Computed values

## Y in place of Hf paired with a vacancy of O at the 180° domain wall on (010) in polar orthorhombic (Pca21) HfO2, with the tetragonal pattern reversed and the polar layers in register, which is locally Pbca, charge +1, defect at (0, 0, 0) and (-0.25, -0.25, -0.25) of the non-polar parent's cell, 3-fold O site, one defect per 53 Å² of wall
r²SCAN+rVV10 results
minimum Y bond length at the lowest-energy domain-wall site: 2.22 Å
Bader partial charge of the yttrium atom at its most favorable site at the domain wall: 2.27 e
shortest Y bond length in the preferred domain: 2.23 Å
net Bader charge of Y in the lower-energy domain: 2.27 e